Simulation summary

1T-hafnium disulfide, at a pressure of 1 GPa | rev-vdW-DF2 | average volume per atom 21.4 Å³/atom
tetragonal LaPt2Au [P4/mmm] | DFT (PBEsol) | density of electronic states g(E) within roughly 0.2 eV on either side of the Fermi level 0.339 states/eV per atom | avg. Fermi velocity v_F 3.771 10⁵ m/s
tetragonal Pt2Au [I4/mmm], at the lattice parameters of Pt2Pd | DFT (PBEsol) | phonon-induced electrical resistivity parallel to the basal plane at 300 K 7.167 uOhm cm | phonon-induced electrical resistivity in the c direction at 300 K 7.801 uOhm cm | electron-phonon mass enhancement parameter λ 0.290 | 300 K electron mean free path 10.37 nm
trigonal ordered Rb0.5Li2.5Bi [P3m1] | PET-OMat-S+D3(BJ) (machine-learned potential) | average volume per atom 25.5 Å³/atom